Task: estimate the HSE06 result for ordered Hf0.5Ti0.5Cl4 (No. 3) (remark: doubtful: it includes the strain energy of another functional's geometry).
Answer: E_mix (ref. HfCl4 and TiCl4, both P2/c) 0.637 meV atom⁻¹